Simulation summary

r2SCAN+rVV10 shifted to the HSE06 gap run on La3InS6 (lanthanum indium sulfide) (Cmc21, orthorhombic) finished: refractive index along the a axis at 589 nm = 2.53, refractive index along the b axis at 589 nm = 2.50, n (E ∥ c, λ = 589 nm) = 2.59
r2SCAN+rVV10 shifted to the HSE06 gap run on Tl3BrF2 (P21/m, monoclinic) finished: refractive index along the b axis at 589 nm = 2.24, n (λ = 589 nm, E at 38° to a) = 2.27, refractive index at 50° from [001] at a wavelength of 589 nm = 2.31
r2SCAN shifted to the HSE06 gap run on orthorhombic BaF2 (Pnma) finished: refractive index along the a axis at 589 nm = 1.56, refractive index along the b axis at 589 nm = 1.56, n (E ∥ c, λ = 589 nm) = 1.57 [observed: refractive index = 1.518 (9-coordinated Ba, at 589 nm, mean over crystal directions if anisotropic), refractive index = 1.518 (at 589 nm, 9-coordinate polymorph)]
r2SCAN shifted to the HSE06 gap run on SrGaNpO6 (strontium gallium neptunium oxide) (P-31c, trigonal) finished: n(E ⊥ c) at 589 nm = 2.17, n (E ∥ c, λ = 589 nm) = 2.01
r2SCAN shifted to the HSE06 gap run on Li2ZnGeS4 (Pc) finished: refractive index at 589 nm normal to the ab plane = 2.21, refractive index along the b axis at 589 nm = 2.24, refractive index along the a axis at 589 nm = 2.24
r2SCAN shifted to the HSE06 gap+SOC run on KBaBi (P63/mmc) finished: n(E ⊥ c) at 589 nm = 3.85, n (E ∥ c, λ = 589 nm) = 3.50
r2SCAN+rVV10 shifted to the HSE06 gap run on K5PdO2I (P4/mmm, tetragonal) finished: n(E ⊥ c) at 589 nm = 2.16, n (E ∥ c, λ = 589 nm) = 1.91
r2SCAN shifted to the HSE06 gap run on ordered Sr0.5Ca0.5SnO3 (Pmn21, orthorhombic) finished: refractive index along the a axis at 589 nm = 1.96, refractive index along the b axis at 589 nm = 1.96, n (E ∥ c, λ = 589 nm) = 1.97